Computed values

When an F atom (bonded to Al of the surface; 2.2 Å above the adsorbate-free surface's top heavy atom) of reacted WF6 (split into F4W (on Al and O) and 2 × F (on Al)) on bare α-Al2O3(0001) (coverage 0.73 per nm²) is calculated with PBEsol ΔSCF on r2SCAN+rVV10 geometries (remark: its lab check passed, but had no case like this; other products may be lower), the core-level F 1s binding energy (from the vacuum level of the adsorbate-free surface, calibrated to one measured line) is 689.01 eV.